DFT results

With r2SCAN shifted to the HSE06 gap, we obtain for PbEuF₇ (#4) a refractive index at 589 nm for light polarized at 15° to a of 1.47, a real part of the refractive index for E ∥ b at 589 nm of 1.48 and an index of refraction at 589 nm for light polarized 27° from the c-axis of 1.49.

With r2SCAN+rVV10 shifted to the HSE06 gap, we obtain for CsCeSiS4 (Pnma) a real part of the refractive index for E ∥ a at 589 nm of 2.00, a real part of the refractive index for E ∥ b at 589 nm of 2.04 and a refractive index at 589 nm for light polarized along c of 2.06.

Calculations on RbAgPtCl₆ (#149) with r2SCAN+rVV10 shifted to the HSE06 gap yield an ordinary refractive index at 589 nm of 1.98 and a refractive index at 589 nm for light polarized along c of 1.88.

With r2SCAN shifted to the HSE06 gap, we obtain for CeCuSe2 (P21/c) a refractive index at 589 nm for light polarized at 8° to a of 2.97, a real part of the refractive index for E ∥ b at 589 nm of 3.11 and a n (λ = 589 nm, E nearly ⊥ ab) of 3.22.

Calculations on RbCoAlCl₆ (#5) with r2SCAN+U+rVV10 shifted to the HSE06 gap yield an index of refraction at 589 nm for light polarized 3° from the c-axis of 1.68, a real part of the refractive index for E ∥ b at 589 nm of 1.70 and a refractive index at 589 nm nearly normal to the bc plane of 1.70.

Calculations on KLiBeH₄ (#11) with r2SCAN shifted to the HSE06 gap yield an index of refraction at 589 nm for light polarized 26° from the c-axis of 1.69, a refractive index at 589 nm for light polarized at 40° to a of 1.70 and a real part of the refractive index for E ∥ b at 589 nm of 1.72.

Calculations on BaLaBi₂S₆ (#14) with r2SCAN+rVV10 shifted to the HSE06 gap yield a real part of the refractive index for E ∥ b at 589 nm of 3.14, an index of refraction at 589 nm for light polarized 13° from the c-axis of 3.43 and a refractive index at 589 nm for light polarized at 16° to a of 3.67.

With r2SCAN shifted to the HSE06 gap, we obtain for Ca₂OsO₆ (#136) an ordinary refractive index at 589 nm of 2.90 and a refractive index at 589 nm for light polarized along c of 2.73.

Calculations on W₃MoTe₄Se₄ (#156) with r2SCAN+rVV10 shifted to the HSE06 gap yield an ordinary refractive index at 589 nm of 4.70 and a refractive index at 589 nm for light polarized along c of 3.63.

With r2SCAN+rVV10 shifted to the HSE06 gap, we obtain for CoAl₂Se₄ (#166) an ordinary refractive index at 589 nm of 2.68 and a refractive index at 589 nm for light polarized along c of 2.63.

Calculations on Fr3KPo2 (P-4m2) with r2SCAN+rVV10 shifted to the HSE06 gap yield an ordinary refractive index at 589 nm of 2.31 and a refractive index at 589 nm for light polarized along c of 2.32.

With r2SCAN+rVV10 shifted to the HSE06 gap, we obtain for KPb₂ScCl₈ (#10) an index of refraction at 589 nm for light polarized 35° from the c-axis of 1.90, a refractive index at 589 nm for light polarized at 36° to a of 1.94 and a real part of the refractive index for E ∥ b at 589 nm of 1.94.